- GaAl3N4 (space group P-43m, no. 215): MS0 mixing energy relative to AlN and GaN in the F-43m structure -1.984 meV per atom